PBEsol on rescaled r2SCAN geometries gives a free-standing 1.02 nm thick (100) film of Al3Sc (Pm-3m) (5 atomic layers, both faces Al-terminated, with 6 Cl atoms/nm² adsorbed in an ordered layer on the top face, 300 K, current along [010]) (remark: not checked against measurements) a ballistic conductance per width of 5.31 G₀/nm, a ballistic conductance per cross-sectional area of 0.404 ×10¹⁵ S/m², a ratio to the bulk's ballistic conductance per area of 0.691, a ratio to the bulk's conductivity (at the same constant relaxation time) of 0.549 and a ratio to the clean film's ballistic conductance (along the same crystal direction) of 0.768. rev-vdW-DF2//r2SCAN+rVV10 predicts that the reaction HBr(g) → Br(surface) + 1/2 H2(g) on Br-covered RuAl(110) at a coverage of 12.0 Br atoms/nm², starting from the clean surface (cell area 1.00 nm²) (remark: r2SCAN+rVV10 missed its lab check; a rebuilt layer, which a real surface needn't reach; r2SCAN+rVV10's magnetism here may be an artefact) has a mean reaction energy (from zero up to this coverage) of -1.16 eV. CCSD(T)//ωB97X-D3(BJ) gives the gas-phase dissociation ZnEt(SH) → ZnEt + SH (remark: not checked against measurements) a bond dissociation energy at 0 K of 3.72 eV. LDA gives a parallel bilayer of GaS on H-MoTe2 in AbA BccB stacking (sites labeled bottom to top, uppercase for anions and lowercase for cations, strained to the same lattice parameter) (remark: not checked against measurements) a valence band maximum relative to the vacuum above of -5.231 eV and a conduction band minimum relative to the vacuum above of -4.054 eV. transition-state theory on rev-vdW-DF2//r2SCAN+rVV10 predicts that the reaction WF6 → WF5* + F* at a full inhibitor layer of aniline (bound by aniline → C6H6N* + ½ H2; 4.5 per nm²), less one molecule per cell, on TiN (100), bare (1.78 nm² periodic slab, gas held at 10 Pa) (remark: not checked against measurements; from a constrained structure, not a true saddle; the adsorbed precursor is ionized, so this holds only at about one per cell; the rate leaves out the wait in a deeper state, so may be far too fast; the top may be a constrained point on the way into the layer; with estimated vibrations) has a log10 of the net rate per site in s⁻¹, ignoring competing reactions (250 °C) of 2.1, a log10 of the net rate per site in s⁻¹, ignoring competing reactions (400 °C) of 1.7 and a log10 of the net rate per site in s⁻¹, ignoring competing reactions (550 °C) of 1.5. PBEsol (partly with r2SCAN force constants) + T-matrix and Boltzmann transport predicts that C incorporated on the Be sublattice in alpha-BeO (defect charge -4, off-center C resembling an interstitial next to a vacancy, scattering by free carriers excluded, 1e20 defects per cm³, at 300 K within the RTA) (remark: the same calculation in r2SCAN missed its lab check on dopants that give free carriers; the defect's scattering is probably a little low) has a phonon frequency (below which 50% of the heat is carried) of 6.9 THz and a phonon mean free path (below which 50% of the heat is carried) of 29 nm. rev-vdW-DF2 with HSE06 band edges predicts that interstitial H in ferroelectric LiTaO3 (R3c) (with the pure elements as reservoirs) (remark: a lower state may be missing; not checked against measurements) has a formation energy with Fermi level in mid gap of -0.49 eV and a most stable charge with Fermi level in mid gap of 1 e. transition-state theory on r2SCAN+rVV10 gives the etch step (*O)2SiF2 + H2S(g) → (*O)SiF2(SH) + *OH (H2S breaking the Si-O back bond) on α-quartz SiO$_{2}$(0001) slab at a geminal hydroxyl coverage of 9.7 OH/nm² (in-plane cell area of 1.44 nm²) (remark: this method missed its lab check on barriers; a higher saddle may lie on the way) a log10 of the rate of crossing the barrier in s⁻¹ (from the gas at 1 Torr, per free site, 25 °C) of -24.2, a log10 of the rate of crossing the barrier in s⁻¹ (from the gas at 1 Torr, per free site, 250 °C) of -13.2, a log10 of the rate of crossing the barrier in s⁻¹ (from the gas at 1 Torr, per free site, 600 °C) of -7.2, a log10 of the rate constant of crossing the barrier in s⁻¹ (from the adsorbed state, 25 °C) of -21.7, a log10 of the rate constant of crossing the barrier in s⁻¹ (from the adsorbed state, 250 °C) of -7.6 and a log10 of the rate constant of crossing the barrier in s⁻¹ (from the adsorbed state, 600 °C) of 0.0. r2SCAN+rVV10 gives ZrO$_{2}$ in the orthorhombic Pbcn structure with 12.5% Sc and 12.5% Ta substitution on the cation sublattice (zero pressure, one Zr$_{24}$Sc$_{4}$Ta$_{4}$O$_{64}$ SQS) (remark: not checked against measurements) a shortest edge of the pseudocubic cell of 4.949 Å, a middle edge of the pseudocubic cell of 5.187 Å and a longest edge of the pseudocubic cell of 5.668 Å. HISS gives H_i near the interfaces of HfO$_{2}$ with a SiO$_{2}$ interlayer on Si(110) (2.3 Å into the amorphous HfO2 from interface 3, the second interface of SiO2 with HfO2, bonded to 1 O at charge +1, bonded to 3 Hf at charge -1) (remark: one site in one model; its depth differs with its charge; the same calculation in HSE06 missed its lab check) an effective correlation energy U (charge 0) of -3.61 eV. GGA-PBEsol predicts that nitrogen solute at the Σ5 (310)[001] coincidence-site-lattice symmetric tilt boundary in bcc molybdenum (one solute per 0.78 nm² of boundary area) (remark: only its sign in r2SCAN was checked against measurements) has a Rice-Wang change in the work of separation per solute atom (negative if embrittling) (solute left where the cleavage finds it) of -0.84 eV. transition-state theory on r2SCAN on r2SCAN+rVV10 geometries predicts that one CH4 molecule in borophosphosilicate glass with three B and two P to 14 Si (modelled as Si28B6P4O75) (remark: not checked against measurements; the glass is a bond-switching model; uncertain by an order of magnitude or more; a real film may be far more permeable; in some cells counted from a lower form of the glass, or the gas only turns or shifts at the saddle) has a log10 of the permeability in mol/(m s Pa) (dilute gas, 25 °C, median over 5 cells) of -43.4, a log10 of the permeability in mol/(m s Pa) (dilute gas, 200 °C, median over 5 cells) of -32.9, a log10 of the permeability in mol/(m s Pa) (dilute gas, 400 °C, median over 5 cells) of -27.5 and a log10 of the permeability in mol/(m s Pa) (dilute gas, 900 °C, median over 5 cells) of -21.9. rev-vdW-DF2 predicts that an adatom of H on free-standing monolayer WSe2 (2H) under 2% biaxial tension (remark: the same atoms are lower as another defect; not checked against measurements) has a binding energy of the free neutral atom to the sheet (positive if bound) of 0.50 eV. scalar-relativistic MP2 gives the V–Zn pair (neutral atoms, isolated) (lowest electronic state found, relative to the separated-atom limit) (remark: not checked against measurements; less sure, as one determinant describes the pair poorly) an interaction energy (1.4 Å apart) of 16.24 eV. B2GP-PLYP-D3(BJ)//ωB97X-D3(BJ) gives the gas-phase dissociative ionization e⁻ + SiMe(NMe2)3 → SiMe(NMe2)2 + NMe2⁺ + 2 e⁻ (remark: not checked against measurements; a ground state's spin is unsure; the ion is taken intact, though it has a lower isomer) a thermochemical threshold energy at 0 K of 12.98 eV. B2GP-PLYP-D3(BJ)//ωB97X-D3(BJ) predicts that electron-impact cracking of CH$_{3}$CF=CH$_{2}$ gas to CH$_{3}$CCH$_{2}$⁺ + F + 2e⁻ (parent molecule: 2-fluoropropene) (remark: this method's mean absolute error is over its lab check's limit) has a thermochemical threshold energy at 0 K of 12.73 eV.